Formula, Space group, Case, Theory, Remark, Isotropic ¹⁷O hyperfine coupling a [MHz], Axial ¹⁷O hyperfine coupling b (A∥ = a + 2b) [MHz], Quadrupole coupling eQVzz/h of ¹⁷O [MHz], Net spin on the atom (in its Voronoi cell) [electrons]
α-quartz SiO₂, P3₂21, "Ge–Ge defect pair (Ge(Si)–Ge(Si)), charge -1, spin 1/2, about C1 symmetry, nucleus: O with 1 Si at 1.58 Å and 1 Ge at 1.80 Å, 1.8 Å from the atom with the most spin", DD-PBE0 on HSE06 geometries, this charge is never the stable one, -46.7, -2.91, -6.13, 0.020
ferroelectric orthorhombic HfO₂, -, "O self-interstitial (Oᵢ), charge +1, spin 1/2, about C1 symmetry, nucleus: O with 3 Hf at 2.04 to 2.17 Å, 2.43 Å from the atom with the most spin", DD-PBE0 on HSE06 geometries, this charge is never the stable one; the electron may be partly the host's own, -5.25, -8.68, 1.36, 0.049